First-principles data

When Ta2NbCo6Ga3 (#71) is calculated with DFT (PBEsol), the volume is 12.7 Å³/atom.